the gas-phase dissociative electron attachment e⁻ + SiEt(NMe2)2 → SiEt(NMe2) + NMe2⁻
functional: CCSD(T)//ωB97X-D3(BJ)
remark: not checked against measurements
thermodynamic threshold (T = 0 K): 1.75 eV

bilayer of α-In2Se3-type Al2Te3 (fourfold side down) in AbBcA BcCaB stacking, site order: bottom to top, uppercase = anion
functional: rev-vdW-DF2
remark: not checked against measurements; rough, as the gap is nearly or fully closed; sensitive to the choice of valence shells
spacing of the atomic planes bounding the van der Waals gap: 3.388 angstrom

reaction Si2H6* → 2 SiH3* on Ni/Si-terminated NiSi(111) precovered with 1.9 dmap per nm², 1.54 nm² cell, dmap: 1-dimethylamino-2-propoxide
functional: RPBE//rev-vdW-DF2
remark: not checked against measurements; an adsorbed state may be short-lived; the layer has a lower arrangement that the search missed
reaction energy for separately adsorbed reactants and products: -0.95 eV

gaseous Ni(CO)2(PMe3), name: dicarbonyl(trimethylphosphine)nickel
functional: binary-encounter-Bethe (BEB) theory on Hartree-Fock orbitals with an ωB97M-V threshold
remark: not checked against measurements; its ionization threshold is unsure
k_ion (Maxwellian electrons, kBT = 2 eV): 5.8e-16 m³/s
k_ion (Maxwellian electrons, kBT = 3 eV): 3.6e-15 m³/s

HfZrO4 (HZO) (space group Pc), F–F complex (F_O–F_O), polar orthorhombic phase, Hf and Zr in alternate (001) planes, charge -1, spin 1/2, on the O site with 1 Hf and 2 Zr at a mean 2.11 Å and the O site with 1 Hf and 2 Zr at a mean 2.11 Å, about C1 symmetry, nucleus: Hf with 7 O at 2.04 to 2.23 Å, 3.5 Å from the atom with the most spin
functional: PBEsol on HSE06 geometries
remark: this charge is never the stable one
net spin within the atom's Voronoi cell: 0.067 electrons

a (001) superlattice of anatase TiO2 and ZrO2, 2 and 1 cation planes in turn, stress-free, space group C2/c, the ideal anatase cell's axes a ≤ b
functional: LDA
remark: the same calculation in PBEsol on the r2SCAN+rVV10 structure missed its lab check; one mode may be slightly unstable
optical dielectric constant ε_opt (E ∥ a): 5.89
relative permittivity at optical frequencies for E ∥ b: 5.89
high-frequency dielectric constant along c: 5.37

free-OH-terminated a-SiO2, reconstructed, then dosed with HF at 5.5 nm⁻², recoil ejection of SiF2 from the surface, COM kick to SiF2 along the outward normal, 2 Si-O bonds to slab, group's Si at depth 2.10 Å from topmost atom, A_cell = 1.45 nm², T = 0 K
functional: r2SCAN molecular dynamics
remark: not checked against measurements; a learned potential made the glass; the threshold for a recoil of one of its atoms alone could be quite different
Eth for ejection of Si as SiF2O: 19.4 eV

the reactant complex of the gas-phase ligand exchange Mo(CH3)Cl4 + Al(CH3)3 → Mo(CH3)2Cl3 + Al(CH3)2Cl, doublet
functional: ωB97M-V//ωB97X-D3(BJ)
remark: not checked against measurements
relative enthalpy at 298 K (vs. separated reactants): -36.4 kJ/mol